| crystal | system | theory | r(Cl-C) at the TS, bond broken [Å] | lower limit of the imaginary vibrational frequency at the transition state [1/cm] |
|---|---|---|---|---|
| pristine TiC(100) surface | etch step CCl4(g) → CCl3 (on 2 Ti) + Cl (on 1 Ti), where the CCl3 is held only through its Cl, with no bond from its C to the surface (CCl4 breaking its C-Cl bond), cell area 1.21 nm² | r2SCAN+rVV10 | 2.34 | 188 |